Calculated properties

compound; symmetry; system; measured; functional; remark; formation energy per atom [eV atom⁻¹]
BaTi₂SnO₆; #123; -; -; revPBE; doubtful: it includes the strain energy of another functional's geometry; -2.54
ordered Sb₀.₅P₁.₅Ga₀.₇₅Al₀.₂₅; #1; -; -; r²SCAN; doubtful: it includes the strain energy of another functional's geometry; -0.21
Hf₃Ge₃N₈; #166; -; -; GGA-PBEsol; -; -0.84
Ni₃Cu₄; #139; -; -; r²SCAN; doubtful: it includes the strain energy of another functional's geometry; 0.03
Sb₂Al₃P₄As; #160; -; -; revTPSS; doubtful: it includes the strain energy of another functional's geometry; -0.09
anatase TiO2; I41/amd; -; formation enthalpy = -939.7 kJ/mol, or -3.246 eV/atom (anatase, 298 K); GGA-PBEsol; -; -3.16
Pb₂MnSn₂O₈; #11; -; -; PBE+U; -; -1.62
Na5AgTe3; P-62m; -; -; RPBE; doubtful: it includes the strain energy of another functional's geometry; -0.68
GeBiSbS₄; #119; -; -; GGA-PBE; doubtful: it includes the strain energy of another functional's geometry; -0.18
Li₂Co₃SbO₈; #166; -; -; GGA-PBE; doubtful: it includes the strain energy of another functional's geometry; -1.33
NbSe2; -; sheet; -; GGA-PBEsol; -; -0.86
AuAg4In3; P-6m2; -; -; PET-OMat-S (machine-learned potential); -; 0.03
CoNi₃Si₈; #123; -; -; MACE-MPA-0 (machine-learned potential); -; -0.40
Rh₂Sb; #225; -; -; vdW-DF-cx; -; -0.09
CoCu; #10; -; -; GGA-PBEsol; -; 0.14
Heusler Ni₂MnSb; #225; -; -; GGA-PBE; -; -0.10
Er₃MnCo₅; #148; -; -; GGA-PBE; -; -0.04
BiSbSTe₂; #160; -; -; optB88-vdW; -; -0.27
TaInS₂; #194; -; -; GGA-PBE; -; -0.88
ZnPbS₂; #59; -; -; DFT-LDA; -; -0.62
MnCr₄O₇; #9; -; -; PBE+U; -; -2.02
ordered PbSe₀.₅Te₀.₅; #156; -; -; r²SCAN; -; -0.44
SnHg₂SeTe₂; #164; -; -; PET-OMat-S (machine-learned potential); -; -0.12
ordered ReS₁.₅Se₀.₅; #156; -; -; GGA-PBE; doubtful: it includes the strain energy of another functional's geometry; -0.22
ScCr₂; #194; -; -; PET-OMat-S (machine-learned potential); -; 0.14
Nb₄P₂O; #187; -; -; GGA-PBEsol; -; -0.95
VAlO₃; #161; ferromagnetic configuration; -; GGA-PBEsol; doubtful: it includes the strain energy of another functional's geometry; -2.58
Mo4S2Se3Te3; P3m1; -; -; GGA-PBE; doubtful: it includes the strain energy of another functional's geometry; -0.50
LuTe; P-6m2; -; -; PBE+D3(BJ); -; -1.17
Na5Cr2F13; C2/m; -; -; PBE+U; -; -2.85
ordered In₀.₅Al₀.₅As₀.₅Sb₀.₅; #160; -; -; DFT-LDA; -; -0.23
HfSi₃C₂Ge₂; #156; -; -; DFT-LDA; doubtful: it includes the strain energy of another functional's geometry; 0.15